1. TiTaAl4 (space group Amm2, No. 38): DFT (PBE) lattice constant a 4.002 Å, lattice constant b 3.930 Å, lattice constant c 12.25 Å, density 5.804 g/cm³, mean distance to the nearest neighbour 2.729 Å, shortest distance from Ta to its first shell of neighbours 2.745 Å
2. ordered In0.5Al0.5N (space group P3m1, No. 156): HSE06@PBE computed smallest direct gap 1.221 eV; vs measured: In0.5Al0.5N (alloy, wurtzite, P63mc): optical gap 2.56 eV (film, sputtered on sapphire, degenerate n-type 10^20-10^21 cm-3, Burstein-Moss shifted)
3. AuCu5I6 (space group P3m1, No. 156), +2% biaxial strain in the (11-20) plane, other dimensions held: MACE-MPA-0 (machine-learned potential) energy relative to the unstrained cell 6.085 meV/atom, mean in-plane stress, positive in tension 1.613 GPa
4. GeAs2STe3 (space group Imm2, No. 44): SevenNet-0 (machine-learned potential) (remark: doubtful: it relaxed to a cell whose proportions differ from the given one's by over 8%) lowest optical phonon at the zone centre (negative if imaginary) -105.2 cm⁻¹